DFT results

revPBE+D3(BJ) gives Si2GeO6 (space group C2) (+0.75% biaxial strain in the (001) plane) an electron effective mass m* of 0.56 m_0. DFT (PBE) gives a 2D sheet of LaLuGeI2 (remark: doubtful: the gap is so narrow that the bands may be inverted) an electron effective mass m* of 0.22 m_0. DFT (PBEsol) gives W2MoO9 (space group #164) (+1.6% axial strain in the [0001] direction) (remark: doubtful: the gap is so narrow that the bands may be inverted) an electron effective mass m* of 0.22 m_0. DFT (PBE) gives SnGe2SiO8 (space group P3) (at 10 GPa) an electron effective mass m* of 0.50 m_0. DFT-LDA gives C (space group Fd-3m) (at 2 GPa) an electron effective mass m* of 0.40 m_0. In experiments on C (diamond, Fd-3m) at ambient pressure, the electron mass is 0.386 m_e (single crystal, conductivity, time-resolved cyclotron resonance). DFT (PBEsol) gives GaBAsSb (space group R3m) an electron effective mass m* of 0.30 m_0. r2SCAN meta-GGA gives HfTiO4 (space group P-3m1) an electron effective mass m* of 1.21 m_0. DFT-LDA gives SrCdBiF (space group #129) (in the SrCdSbF lattice) an electron effective mass m* of 0.10 m_0.